At the r²SCAN level, low-density amorphous InGaZnO4 (mass density 5.53 g/cm³) containing an O_i defect (charge -1, with O bonded to Ga at 1.85 Å, Ga at 1.87 Å, Zn at 1.88 Å) (remark: a learned potential made the glass) shows a Bader charge on that O atom of -1.33 e.